Computed values

Compound, Symmetry, System, Theory, Remark, Result
1T-HfS2, P-3m1, bismuth-on-hafnium substitution, DD-RSH-CAM, -, "nearest-neighbour Bi–S distance, charge state 0 2.67 angstrom; distance of the Bi atom from the lattice site, charge 0 0.01 angstrom; nearest-neighbour Bi–S distance, charge state -1 2.70 angstrom; distance of the Bi atom from the lattice site, charge -1 0.01 angstrom"
ferroelectric Pca2_1 Hf0.5Zr0.5O2(001) film sandwiched between O-terminated IrO2(100) electrodes under short-circuit conditions, -, "8 cation planes thick, ordered alloy, rutile IrO2 strained to fit the film, abrupt single-domain model, polarization counted from cubic fluorite, with 1/2 O added and 1/2 H added for each outermost cation at its top interface, at the bottom electrode", RPBE on r2SCAN+rVV10 geometries, the same calculation in r2SCAN+rVV10 missed its lab check; sensitive to spin; includes any change in the interface's bonding, electron barrier change ΔΦn upon polarization switching (away from the electrode minus toward it) 1.83 eV
h-BN, -, "boron-on-nitrogen antisite, at the measured lattice, charge -1, spin 1/2, about C3v symmetry, nucleus: N with 3 B at 1.42 to 1.46 Å, 2.61 Å from the atom with the most spin, mean of 6 alike", r2SCAN on HSE06 geometries, in a test radical the isotropic part was over 25% off the all-electron value, isotropic ¹⁴N hfcc 0.32 MHz; ¹⁴N anisotropic hyperfine constant b (A∥ = a + 2b) 0.61 MHz
the reaction Co(CH2CHCH2)(CO)3* → Co(CH2CHCH2)(CO)2* + CO* on Si-terminated CoSi2(111) precovered with 6.1 I per nm², -, 1.49 nm² cell, optB88-vdW//rev-vdW-DF2, "the same calculation in rev-vdW-DF2 missed its lab check on clean surfaces' barriers; the barrier may be far too high, as the path may not begin at the reactant's lowest pose; the layer rearranges into a higher form than its reference, and a lower one may exist; the search may have missed a lower arrangement of the layer; no saddle was found on the path", ΔE_max of the proposed path vs. adsorbed reactant 1.16 eV; peak energy of the proposed reaction pathway with respect to the gaseous reactant 0.56 eV
the aqueous cleavage of the Si-Si bond of SiH3-SiH3 (a cluster model of silicon) by water, -, "no further explicit waters, etchant at 1 mol/L, direct path with no adduct", DLPNO-CCSD(T)/CBS//B3LYP-D4 plus ωB97M-V/SMD solvation, this method missed its lab check, "ΔG(TS) relative to separated reactants (Si–O formation, Si–Si scission, H transfer, 25 °C) 186.3 kJ mol⁻¹; ΔG of the product complex vs. separated reactants (25 °C) -52.9 kJ mol⁻¹"
sapphire (Al2O3), -, "complex formed by a gallium-on-aluminum substitution and the hydrogen interstitial, net spin moment: 0 μB for charge -1, 1 μB for charge -2", DFT-r2SCAN, "from an extrapolated curve; such barriers missed their lab check, and real ones can be far lower", "height of the crossing point above the initial-state minimum in the configuration coordinate diagram, electron capture at q = -1 0.36 eV; nonradiative electron capture barrier in the Marcus approximation, charge state -1 before capture 0.35 eV"
gas-phase abstraction Ir(acac)3 + CH3 → Ir(CH3C(O)CHC(CH2)O)(acac)2 + CH4, -, acac: acetylacetonate, PW6B95-D3(BJ)//ωB97X-D3(BJ), the same calculation in ωB97M-V missed its lab check on activation energies, activation enthalpy at 298 K relative to the separated reactants on the doublet surface 26.7 kJ mol⁻¹
a free-standing (110) film of 4 cation layers cut from polar orthorhombic (Pca21) Hf0.5Zr0.5O2, -, "polar axis c, Hf and Zr in alternate planes, bare", r2SCAN on r2SCAN+rVV10 geometries, not checked against measurements; it may have no barrier to the lower form; only metastable, surface energy σ (mean of both faces) 1.65 J/m^2; relative energy ΔE referenced to monoclinic P21/c bulk 1000.2 meV per cation; magnitude of the vacuum-level offset between the two faces 0.00 eV